Hf4Nb2Al3C3 (C2/c) / r2SCAN / unit cell dimension a: 9.628 Å / cell parameter along the b axis: 5.562 Å / c: 14.50 Å / angle between the a and c axes of the conventional cell: 102.8 deg
monoclinic CFe2Si2Y2 (C2/m, no. 12) / r2SCAN / unit cell dimension a: 10.53 Å / cell parameter along the b axis: 3.914 Å / c: 6.734 Å
hexagonal GeLaRh (P63/mmc, no. 194) / r2SCAN / unit cell dimension a: 4.263 Å / c: 8.544 Å / ρ_calc: 7.765 g/cm^3 / mean nearest-neighbour (NN) spacing: 2.727 Å / minimum interatomic distance: 2.461 Å
triclinic FK2N2 (P-1, no. 2), Si_N, 1 out of 14 / r2SCAN / unit cell dimension a: 3.802 Å / cell parameter along the b axis: 4.042 Å / c: 7.352 Å / mean separation between the doped site and its nearest neighbour (NN): 1.604 Å / volumetric strain based on volume per atom: 5.092 %